Calculated properties

ScNiC₂ (Amm2) / HSE06 / mean atomic volume: 10.5 Å³/atom
Hf₂V₂CN₃ (Pmm2) / PBEsol / enthalpy of formation: -1.26 eV per atom
TaPtSe₃Te (Cm), -1.2% biaxial strain in the (100) plane / r2SCAN+D3(BJ) (remark: doubtful: the average over energy may be far from the value at the Fermi level itself, and can even change the other way) / electronic density of states near the Fermi level (within about 0.2 eV): 0.553 states/eV per atom
CsOsF6 (R-3m), +1.2% shear strain between [1-100] and [11-20] / r2SCAN+D3(BJ) / calculated VBM–CBM gap: 2.12 eV
Ti₂TaMo₃ (P2/m) / r2SCAN / length of lattice vector a: 2.816 Å / b-axis length: 4.346 Å / lattice parameter c: 7.915 Å / crystallographic density D_x: 9.679 g/cm^3 / ⟨d_NN⟩: 2.695 Å / angle β between the conventional lattice vectors a and c: 91.56 °
BaSrCu₂Ga₂ (P3̄m1) / SCAN+rVV10 / calculated VBM–CBM gap: 0.00 eV
Au₄SnSiBi₄ (Pm), -0.75% biaxial strain in the (001) plane / r2SCAN / electronic density of states near the Fermi level (within about 0.2 eV): 0.360 states/eV per atom / energy relative to the unstrained structure: 0.607 meV per atom / average of the two in-plane principal stresses (tension taken as positive): -0.506 GPa
Cu₂InBSe₄ (I4̄) / GW (G0W0@r2SCAN) / calculated VBM–CBM gap: 1.31 eV
Co4Rh (I4/m), -1% biaxial strain in the (001) plane / PBEsol+SOC / net magnetic moment μ: 1.51 μB/atom
Ba₂RuRhPb₂ (P4̄m2) / HSE06 / enthalpy of formation: -0.35 eV per atom
CaBeSe₂ (Cm) / HSE06 / calculated VBM–CBM gap: 2.81 eV
Ti6HfNb2In3 (Cmmm) / PET-OMat-S (machine-learned potential) / lowest Γ-point phonon frequency excluding acoustic modes (imaginary reported as negative): 48.84 1/cm